Simulation summary

SevenNet-0 (machine-learned potential) run on Pb3TeO4I2 (space group Amm2, orthorhombic) finished: bulk modulus B = 32 GPa
SevenNet-l3i5+D3(BJ) (machine-learned potential) run on Zn5MgSTe4Se (space group Pm, monoclinic) finished: bulk modulus B = 54 GPa
HSE06 run on ordered SrMg0.5Zn0.5 (space group P4/mmm, tetragonal) finished: bulk modulus B = 21 GPa
EAM (force field) run on NiPt2Ag2Fe5 (space group Pmm2, orthorhombic) finished: bulk modulus B = 147 GPa
MACE-MPA-0 (machine-learned potential) run on Bi2Ba9AsO3 (space group P-3m1, trigonal) finished: bulk modulus B = 29 GPa
MACE-MPA-0 (machine-learned potential) run on NbTiHfN3 (space group P3m1, trigonal) finished: bulk modulus B = 270 GPa
PET-OMAD-S (machine-learned potential) run on L12 CuPd3 finished: bulk modulus B = 180 GPa
PET-OMat-S+D3(BJ) (machine-learned potential) run on Cd2HgSSe2 (space group P1, triclinic) finished: bulk modulus B = 52 GPa
rVV10 run on ordered IrI0.5Br2.5 (space group P1, triclinic) finished: bulk modulus B = 26 GPa
BLYP run on AlHg2AgTe4 (space group I-42m, tetragonal) finished: bulk modulus B = 30 GPa
r2SCAN run on GaIr2Ca2Si (space group P4mm, tetragonal) finished: bulk modulus B = 77 GPa
PET-OMat-S (machine-learned potential) run on Pt5Co3Fe2 (space group P4/mmm, tetragonal) finished: bulk modulus B = 168 GPa
MACE-MPA-0 (machine-learned potential) run on RuTa2ZrBa4O12 (space group R-3m, rhombohedral) finished: bulk modulus B = 119 GPa
PBEsol run on ordered Ta2Se1.5S1.5 (space group Pm, monoclinic) finished: bulk modulus B = 100 GPa
Stillinger-Weber (force field) run on Hg3ZnCd2S5Te (space group P1, triclinic) finished: bulk modulus B = 64 GPa
PET-OMat-S (machine-learned potential) run on ZnAu4Ba2Ge3 (space group P-4m2, tetragonal) finished: bulk modulus B = 61 GPa
MACE-MPA-0 (machine-learned potential) run on NaSiGe5 (space group Cmc2_1, orthorhombic) (remark: doubtful: it relaxed to a cell whose proportions differ from the given one's by over 8%) finished: bulk modulus B = 52 GPa
PET-OMat-S (machine-learned potential) run on Ta2TiSe4 (space group C2/m, monoclinic) finished: bulk modulus B = 90 GPa
PET-OMat-S (machine-learned potential) run on MgIrP (space group Pnma) finished: bulk modulus B = 148 GPa
PET-OMAD-S (machine-learned potential) run on V4N (space group Pm-3m, cubic) finished: bulk modulus B = 230 GPa
rVV10 run on ordered HfSe0.5Te1.5 (space group Pm, monoclinic) finished: bulk modulus B = 29 GPa
PET-MAD-S 1.6 (machine-learned potential) run on Bi2AuAg2K2Fr (space group C2/m, monoclinic) finished: bulk modulus B = 19 GPa
PET-MAD-S 1.6 (machine-learned potential) run on Ti2BiSb (space group P21) finished: bulk modulus B = 90 GPa
PBEsol run on Pt2YCa (space group P4/mmm, tetragonal) finished: bulk modulus B = 91 GPa
PBEsol run on ordered Ga0.25Al0.75As0.5Sb0.25P0.25 (space group Pm, monoclinic) finished: bulk modulus B = 69 GPa
PBEsol run on CoFe7 (space group Fmmm, orthorhombic) (remark: doubtful) finished: bulk modulus B = 227 GPa
PBEsol run on IrBaAs2 (space group Cmcm, orthorhombic) finished: bulk modulus B = 86 GPa
HSE06 run on ordered Ba0.25Sr0.5Ca0.25S (space group Cmmm, orthorhombic) finished: bulk modulus B = 51 GPa
HISS run on AuNi2La2 (space group Cmmm, orthorhombic) finished: bulk modulus B = 78 GPa
MACE-MPA-0 (machine-learned potential) run on Ga4In3ScO12 (space group C2/m, monoclinic) finished: bulk modulus B = 162 GPa
PBEsol run on BiSrK (space group P6_3/mmc, hexagonal) finished: bulk modulus B = 24 GPa
MACE-MPA-0 (machine-learned potential) run on ScAuIn (space group P-6m2) finished: bulk modulus B = 89 GPa